DFT results

formula  symmetry  system  method  remark  result
CuAsSe2  -  (100) slab, approximately 8 Å thick, indexed in the ordered unit cell, with Bi on the outermost As sites  HSE06  -  theoretical energy band gap 0.83 eV
monoclinic ordered GaAs0.4Sb0.6  Cm, no. 8  neutral arsenic vacancy (site 2 of 2), relative to the pure elements, supercell of 30 atoms  HSE06  doubtful: it includes the strain energy of another functional's geometry  ΔE_f 3.57 eV
tetragonal Ti5Se4  I4/m, no. 87  indium-on-titanium substitution (12-fold site), 1 in every 15 substituted  HSE06  -  energy of substitution 2.16 eV
orthorhombic HfSiC2  Pmc21, no. 26  (010) surface plane, 6.2 Å slab  r²SCAN  -  electron affinity χ 3.30 eV
tetragonal NiIrCaP2  I-4m2, no. 119  (100) surface plane, 5.9 Å slab  PBEsol+DMFT  -  theoretical energy band gap 0.00 eV
orthorhombic Mn2La3N5  Immm, no. 71  (010) surface plane, 7.5 Å slab  r²SCAN  not the ground state  electronic DOS in a window of about ±0.2 eV centered on the Fermi energy 0.179 states/eV per atom; spin polarization near E_F 34.72 %; maximum spin magnetic moment on a single atom 2.937 μB
tetragonal ZrScTe  P4/nmm, no. 129  indium-on-scandium substitution, 1 in every 8 substituted  PET-MAD-S 1.6 (machine-learned potential)  -  energy of substitution 2.33 eV
wolframite-type indium tantalate  -  calcium-on-indium substitution, 1 in every 4 substituted  HSE06  doubtful: it includes the strain energy of another functional's geometry  energy of substitution -0.42 eV
orthorhombic InZrSb2  Amm2, no. 38  (010) surface plane, 5.9 Å slab  MACE-MPA-0 (machine-learned potential)  -  surface energy 0.75 J/m²
monoclinic Ni2Co2Ru  C2/m, no. 12  (100) surface plane, 3.6 Å slab  AM05  -  electron work function 4.70 eV
hexagonal AuV4SiC2  P-6m2, no. 187  (11-20) surface plane, 7.3 Å slab  HSE06  doubtful: it includes the strain energy of another functional's geometry  surface energy 2.75 J/m²
trigonal ordered Zr0.75Ti0.25Se0.25Te1.75  P3m1, no. 156  neutral selenium-on-tellurium antisite defect (site 7 of 7), relative to the pure elements, supercell of 36 atoms  r2SCAN+D3(BJ)  -  ΔE_f -0.45 eV